Task: estimate the DFT (r2SCAN) result for cubic intermetallic Y<sub>2</sub>CoRu (Fm-3m).
Answer: largest atomic moment 1.57 μB, magnetisation 0.00 T, size of the spin polarisation at Fermi level 0.00 % and lead of parallel spins over the best other order -64 meV per magnetic atom

Task: estimate the DFT (r2SCAN) result for YFeSi (P4/nmm).
Answer: largest atomic moment 2.76 μB, magnetisation 0.63 T, size of the spin polarisation at Fermi level 20 % and lead of parallel spins over the best other order 7 meV per magnetic atom

Task: estimate the DFT (r2SCAN) result for hexagonal iron arsenide Fe<sub>3</sub>As (P6<sub>3</sub>/mmc).
Answer: largest atomic moment 2.78 μB, magnetisation 1.89 T, size of the spin polarisation at Fermi level 36 % and lead of parallel spins over the best other order 58 meV per magnetic atom

Q: What does DFT (r2SCAN) give for Ru₂CoTiB (P4/mbm)?
A: The largest atomic moment is 2.25 μB, the magnetisation is 0.36 T, the size of the spin polarisation at Fermi level is 11 % and the lead of parallel spins over the best other order is 14 meV per magnetic atom.

Q: What does DFT (r2SCAN) give for tetragonal lead chromium selenide Pb<sub>26</sub>CrSe<sub>27</sub> (I4/mmm) (remark: the magnetic order is undecided)?
A: The largest atomic moment is 3.65 μB, the magnetisation is 0.03 T and the lead of parallel spins over the best other order is 0.0 meV per magnetic atom.

Task: estimate the DFT (r2SCAN) result for monoclinic intermetallic Ni<sub>5</sub>Zn<sub>3</sub>In<sub>2</sub> (C2/m) (remark: the magnetic order is undecided).
Answer: largest atomic moment 0.16 μB, magnetisation 0.06 T, size of the spin polarisation at Fermi level 1 % and lead of parallel spins over the best other order 2 meV per magnetic atom

Task: estimate the DFT (r2SCAN) result for Bi14SnTcAs8S12 (P3m1).
Answer: largest atomic moment 1.95 μB, magnetisation 0.00 T and lead of parallel spins over the best other order -12 meV per magnetic atom

Task: estimate the r2SCAN+U result for rhombohedral MnHf(BO<sub>3</sub>)<sub>2</sub> (R-3).
Answer: largest atomic moment 4.34 μB, magnetisation 0.00 T and lead of parallel spins over the best other order -1 meV per magnetic atom

Task: estimate the r2SCAN+U result for trigonal yttrium iron molybdenum oxide Y<sub>18</sub>FeMo<sub>5</sub>O<sub>36</sub> (P-3) (remark: the magnetic order is undecided).
Answer: largest atomic moment 4.03 μB, magnetisation 0.06 T and lead of parallel spins over the best other order -3 meV per magnetic atom

Q: What does DFT (r2SCAN) give for rhombohedral lutetium neptunium sulfide LuNpS<sub>2</sub> (R-3m)?
A: The largest atomic moment is 3.83 μB, the magnetisation is 0.63 T, the size of the spin polarisation at Fermi level is 30 % and the lead of parallel spins over the best other order is 13 meV per magnetic atom.

Q: What does DFT (r2SCAN) give for tetragonal europium osmium phosphide EuOs<sub>2</sub>P<sub>2</sub> (I4/mmm)?
A: The largest atomic moment is 6.77 μB, the magnetisation is 0.91 T, the size of the spin polarisation at Fermi level is 39 % and the lead of parallel spins over the best other order is 11 meV per magnetic atom.

Q: What does r2SCAN+U give for La5W2O12 (C2/m) (remark: the magnetic order is undecided)?
A: The largest atomic moment is 0.19 μB, the magnetisation is 0.04 T and the lead of parallel spins over the best other order is 0.0 meV per magnetic atom.

Task: estimate the DFT (r2SCAN) result for tetragonal intermetallic Mn<sub>2</sub>RuAg (P4/mmm).
Answer: largest atomic moment 3.82 μB, magnetisation 0.00 T, size of the spin polarisation at Fermi level 0.00 % and lead of parallel spins over the best other order -164 meV per magnetic atom

Task: estimate the r2SCAN+rVV10 result for trigonal intermetallic Ba<sub>2</sub>MnPd<sub>2</sub> (P-3m1).
Answer: largest atomic moment 4.13 μB, magnetisation 0.00 T, size of the spin polarisation at Fermi level 0.00 % and lead of parallel spins over the best other order -82 meV per magnetic atom

Task: estimate the DFT (r2SCAN) result for monoclinic cobalt germanide Co<sub>7</sub>Ge<sub>2</sub> (C2/m).
Answer: largest atomic moment 1.75 μB, magnetisation 1.25 T, size of the spin polarisation at Fermi level 65 % and lead of parallel spins over the best other order 33 meV per magnetic atom

Task: estimate the DFT (r2SCAN) result for tetragonal barium copper uranium oxide Ba<sub>2</sub>CuUO<sub>6</sub> (I4/m).
Answer: largest atomic moment 0.64 μB, magnetisation 0.00 T and lead of parallel spins over the best other order -2 meV per magnetic atom

Task: estimate the HSEsol result for monoclinic barium europium nickel oxide Ba<sub>15</sub>EuNi<sub>16</sub>O<sub>32</sub> (Pm) (remark: the magnetic order is undecided).
Answer: largest atomic moment 6.75 μB and magnetisation 0.08 T

Q: What does r2SCAN+U give for cubic Cr<sub>3</sub>B<sub>7</sub>O<sub>13</sub>Br (F-43c)?
A: The largest atomic moment is 3.16 μB, the magnetisation is 0.00 T and the lead of parallel spins over the best other order is -16 meV per magnetic atom.

Task: estimate the DFT (r2SCAN) result for rhombohedral intermetallic Ni<sub>2</sub>Pd<sub>2</sub>Pt (R-3m).
Answer: largest atomic moment 1.11 μB, magnetisation 0.00 T, size of the spin polarisation at Fermi level 0.00 % and lead of parallel spins over the best other order -6 meV per magnetic atom

Q: What does DFT (r2SCAN) give for orthorhombic lanthanum copper titanium oxide LaCu<sub>6</sub>Ti<sub>8</sub>O<sub>24</sub> (Pmmm) (remark: the magnetic order is undecided)?
A: The largest atomic moment is 0.65 μB, the magnetisation is 0.03 T and the lead of parallel spins over the best other order is -4.9 meV per magnetic atom.

Q: What does DFT (r2SCAN) give for triclinic Cr<sub>4</sub>O<sub>3</sub>(AsO<sub>4</sub>)<sub>2</sub> (P-1)?
A: The largest atomic moment is 2.36 μB, the magnetisation is 0.00 T and the lead of parallel spins over the best other order is -82 meV per magnetic atom.

Task: estimate the DFT (r2SCAN) result for tetragonal zirconium cobalt germanide ZrCo<sub>2</sub>Ge<sub>2</sub> (I4/mmm).
Answer: largest atomic moment 0.61 μB, magnetisation 0.00 T, size of the spin polarisation at Fermi level 0.00 % and lead of parallel spins over the best other order -6 meV per magnetic atom

Task: estimate the DFT (r2SCAN) result for orthorhombic ordered MnCoNiGe<sub>0.25</sub>Si<sub>0.75</sub> (Cmmm).
Answer: largest atomic moment 3.48 μB, magnetisation 1.36 T, size of the spin polarisation at Fermi level 33 % and lead of parallel spins over the best other order 85 meV per magnetic atom

Task: estimate the DFT (r2SCAN) result for tetragonal bismuth vanadium oxide Bi<sub>2</sub>VO<sub>5</sub> (I4mm).
Answer: largest atomic moment 0.68 μB, magnetisation 0.00 T and lead of parallel spins over the best other order -29 meV per magnetic atom